When an isolated neutral Cr–Cu atom pair (lowest-lying electronic state obtained) is calculated with scalar-relativistic r2SCAN, the energy of the next electron configuration found above the lowest (0.9 Å apart) is 0.36 eV, the energy of the next electron configuration found above the lowest (1 Å apart) is 0.27 eV, the energy of the next electron configuration found above the lowest (1.1 Å apart) is 0.39 eV, the energy of the next electron configuration found above the lowest (1.2 Å apart) is 0.34 eV, the energy of the next electron configuration found above the lowest (1.3 Å apart) is 0.62 eV and the energy of the next electron configuration found above the lowest (1.4 Å apart) is 0.84 eV.
When an F atom (in C4F5; bonded to C; one of 5 alike) of reacted hexafluorobutadiene (split into C4F5 (on Co and Si) and F (on Si)) on clean CoSi₂(111) with the surface stacking sequence Si/Co/Si (coverage 0.91 × 10¹⁴ cm⁻²) is calculated with RPBE ΔSCF on r2SCAN+rVV10 geometries (remark: not checked against measurements; other products may be lower), the core-level F 1s binding-energy shift (relative to F bonded to C in gaseous C4F6, 1.31 Å from its heavy neighbour, after adding the adsorbate-free surface's work function) is -4.20 eV.
When the gas-phase dissociation BMe(NH2)2 → BMe(NH2) + NH2 is calculated with PBE0-D3(BJ)//ωB97X-D3(BJ) (remark: not checked against measurements), the bond dissociation energy at 0 K is 5.30 eV.
We ran rev-vdW-DF2 on P2 adsorbate on TaSi₂(101̄2), Si-terminated (remark: the surface itself rearranges) and found that its net Bader charge on the adsorbate is -1.51 e, its work function change on adsorption (one adsorbate per 1.53 nm²) is -0.05 eV and its highest harmonic wavenumber of the adsorbate is 339 cm-1.
We ran r2SCAN ΔSCF on r2SCAN+rVV10 geometries on an F atom (in F5W; bonded to W; one of 5 alike) of reacted WF6 (split into F5W (on O) and F (on Si)) on dried non-crystalline SiO₂ with strained, surface-exposed Si and free OH at an areal density of 1.4 nm⁻² (coverage 0.69 × 10¹⁴ cm⁻²) (remark: not checked against measurements; one small patch, and a learned potential made the glass; the surface is metastable, as it has a lower form; other products may be lower; less sure, as electrons probably drifted into a level that the hole pulls down) and found that its core-level F 1s binding-energy shift (relative to F bonded to W in gaseous WF6) is -1.38 eV and its final-state (screening) part of the F 1s shift (relative to F bonded to W in gaseous WF6) is -0.91 eV.
We ran ωB97M-V//r2SCAN+rVV10 on the reaction ZnCl2(PEt3)* + 2 H* (on O) → Zn vacancy holding 2 H + ZnCl2(PEt3)(g) at a top Zn atom (originally bonded to 3 O) on bare wurtzite ZnO(10-10) (1.34 nm² cell) (remark: not checked against measurements; a state may be metastable) and found that its desorption energy of the etch product is 3.57 eV.
We ran r2SCAN-D4//ωB97X-D3(BJ) on dissociative electron capture by gaseous TaO₂F to give TaO₂ + F⁻ (remark: not checked against measurements) and found that its thermochemical threshold energy at 0 K is 2.69 eV.
When a Ti_{Ir} center in IrAl (space group Pm3̄m) is calculated with r²SCAN, the relaxation volume (216-site supercell) is 3.6 Å³, the distance from the defect atom to the nearest Al atom is 2.62 Å, the Bader charge of the Ti defect atom is 0.79 e and the local magnetic moment of the Ti defect atom along the cell's is 1.54 μB.